- the reaction Ti(NH3)Br3* → TiBr3* + NH3* on N/Ti-terminated TiN(100): rev-vdW-DF2 (remark: this method missed its lab check) activation barrier from the adsorbed reactant 0.71 eV
- Ta(CO)4* → Ta(CO)3* + CO* on Al-terminated Al3Ta(110): optB88-vdW//rev-vdW-DF2 (remark: the same calculation in rev-vdW-DF2 missed its lab check) activation barrier from the adsorbed reactant 0.49 eV
- the reaction CH3C(CH)O* → CH3CCH* + O* on Al/Co-terminated CoAl(110): rev-vdW-DF2 (remark: this method missed its lab check) activation barrier from the adsorbed reactant 0.29 eV
- the reaction MoCpN* → MoN* + (Cp)* on Mo(110): r²SCAN+rVV10//rev-vdW-DF2 (remark: the same calculation in rev-vdW-DF2 missed its lab check) activation barrier from the adsorbed reactant 0.87 eV
- loss of one Cl atom from adsorbed AlCl2 to the surface, forming AlCl* and Cl*, on Al-terminated Al3Ti(110): RPBE//rev-vdW-DF2 activation barrier from the adsorbed reactant 0.33 eV
- the reaction CHCHCHCHC* → CHCCHCHC* + H* on Al-terminated γ-TiAl(110): rev-vdW-DF2 (remark: this method missed its lab check; the surface itself rearranges) activation barrier from the adsorbed reactant 1.41 eV
- CHCHC* dissociation into CHC* and CH* on Rh(211): rev-vdW-DF2 (remark: this method missed its lab check) activation barrier from the adsorbed reactant 1.21 eV
- reaction Cu(P(CH3)3)(acac)* → Cu(P(CH3)3)* + acac* on Al-terminated θ-CuAl2(001), acac: acetylacetonate: r²SCAN+rVV10//rev-vdW-DF2 (remark: the same calculation in rev-vdW-DF2 missed its lab check; a bond is so stretched that an adsorbate may be little more than its pieces; the barrier may be too low, as DFT didn't follow the whole path) activation barrier from the adsorbed reactant 0.19 eV
- dissociation of adsorbed Mo(NH)Cl4 into adsorbed Mo(NH)Cl3 and Cl on Mo/N-terminated β-Mo2N(001): r²SCAN+rVV10//rev-vdW-DF2 (remark: the same calculation in rev-vdW-DF2 missed its lab check) activation barrier from the adsorbed reactant 0.22 eV
- reaction Ir(acac)2* → Ir(acac)* + acac* on Al/Ir-terminated IrAl(110), acac: acetylacetonate: optB88-vdW//rev-vdW-DF2 (remark: the same calculation in rev-vdW-DF2 missed its lab check; DFT didn't follow the whole path) activation barrier from the adsorbed reactant 1.59 eV
- the reaction CF2CO* → CF2* + CO* on Ir(211): rev-vdW-DF2 (remark: this method missed its lab check) activation barrier from the adsorbed reactant 0.18 eV, energy of the transition state relative to the gas-phase reactant -3.23 eV
- loss of one H atom from adsorbed CH2NH2 to the surface, forming CHNH2* and H*, on Si-terminated NbSi2(10-12): r²SCAN+rVV10//rev-vdW-DF2 (remark: the same calculation in rev-vdW-DF2 missed its lab check; the surface itself rearranges) activation barrier from the adsorbed reactant 1.19 eV
- the reaction MoO(OH)Cl2* → MoO2Cl2* + H* on Si-terminated Mo3Si(110): r²SCAN+rVV10//rev-vdW-DF2 (remark: the same calculation in rev-vdW-DF2 missed its lab check) activation barrier from the adsorbed reactant 1.34 eV
- Ti(CH3)* → Ti(CH2)* + H* on the Si-terminated C54-TiSi2(111) surface: rev-vdW-DF2 (remark: this method missed its lab check; the barrier may be too low, as DFT didn't follow the whole path) activation barrier from the adsorbed reactant 1.19 eV
- surface reaction HCN_ads → CN_ads + H_ads on NiSi(111), Ni/Si termination: rev-vdW-DF2 (remark: this method missed its lab check) activation barrier from the adsorbed reactant 1.37 eV, energy of the transition state relative to the gas-phase reactant -0.76 eV
- the reaction Al(CH3)2Br* → Al(CH3)Br* + CH3* on Al/Sc-terminated Al3Sc(111): optB88-vdW//rev-vdW-DF2 (remark: the same calculation in rev-vdW-DF2 missed its lab check) activation barrier from the adsorbed reactant 0.49 eV, energy of the transition state relative to the gas-phase reactant -1.03 eV